Calculated properties

1. TiSi2 (space group Fddd), C54 structure, axes b < a < c, in tension along [010], other stresses relaxed: DFT (r2SCAN) interatomic distance of the most elongated Ti-Si neighbor pair at 0% strain in tension 2.740 angstrom, interatomic distance of the most elongated Ti-Si neighbor pair at 1% strain in tension 2.761 angstrom, interatomic distance of the most elongated Ti-Si neighbor pair at 2.5% strain in tension 2.794 angstrom, interatomic distance of the most elongated Ti-Si neighbor pair at 5% strain in tension 2.849 angstrom, interatomic distance of the most elongated Ti-Si neighbor pair at 7.5% strain in tension 2.905 angstrom, interatomic distance of the most elongated Ti-Si neighbor pair at 10% strain in tension 2.961 angstrom